## FeCoPd in Pmm2, on the lattice of FeCoNi
GGA-PBE results
density of states within about 0.2 eV of the Fermi level: 0.792 states/eV per atom
spin polarisation near the Fermi level: -43.33 %
largest spin moment on one atom: 2.660 μB